First-principles data

## ZnSiO3 (space group C2/m), neutral Zn-on-Si antisite, 30-atom cell
PBE results
remark: doubtful: the moment doesn't fit the electron count, so bands are partly filled on this k-mesh
net spin moment of the cell: 1.833 μB
largest spin moment on one atom: 0.312 μB

## WMoS₃Se (space group Cm), nanosheet, 1-layer
PBE+D3(BJ) results
remark: doubtful
electron effective mass: 0.47 electron masses

## B1 lead sulphide, Sb substituting for S, 1 in every 16 substituted
PBE results
substitution energy: 2.04 eV

## SnGe₂SeTe₂ (space group P3m1)
PET-OMAD-S (machine-learned potential) results
shear modulus (Hill average): 25.48 GPa
Young's modulus (Hill average): 62.93 GPa
elastic constant C11: 81.25 GPa
elastic constant C12: 20.34 GPa
elastic constant C13: 27.03 GPa
elastic constant C33: 50.59 GPa

## wurtzite magnesium telluride (10-10) (space group P6₃mc), 8.0 Å thick film
PBE results
ionization energy: 5.83 eV

## rutile iridium dioxide, Cr substituting for Ir, 1 in every 8 substituted
r2SCAN results
substitution energy: -3.86 eV

## NiSi2 (space group Fm-3m), (110) surface, 7.6 Å film
PBE results
remark: doubtful: it includes the strain energy of another functional's geometry
surface energy: 1.03 J/m²

## C14 HfAl₂ (10-10), 13.5 Å thick film
LDA results
work function: 4.13 eV

## diamond cubic Si (space group Fd-3m), (001) surface, 15.0 Å film, hydrogen-capped
HSE06@PBE results
ionization energy: 5.26 eV

## Ge₅C₃ (space group P-43m)
PET-OMAD-S (machine-learned potential) results
formation energy: 0.56 eV per atom

## zinc-blende SnC (space group F-43m)
WC results
calculated band gap: 0.75 eV

## PtNiCuAl₃ (space group R3m)
LDA results
remark: doubtful: it includes the strain energy of another functional's geometry
formation energy: -0.33 eV per atom

## Zr2TaNbN4 (space group Pmm2), Pb substituting for Nb, 1 in 4
PBEsol results
density of states within about 0.4 eV of the Fermi level: 0.341 states/eV per atom

## ZrSn3Se8 (space group P-3m1)
revTPSS results
calculated band gap: 0.20 eV

## Cd2Zn2SiGeS8 (space group C2/m), Sb substituting for Ge, 1 in 4
PBE results
remark: doubtful: the moment doesn't fit the electron count, so bands are partly filled on this k-mesh
net spin moment of the cell: 0.750 μB
largest spin moment on one atom: 0.091 μB

## In₆AlP₂As₅ (space group P1), neutral In monovacancy (site 6 of 6), 28 atoms/cell
PBEsol results
mean outward shift of the defect site's first shell of neighbours: -0.388 Å
largest shift of a host atom: 0.490 Å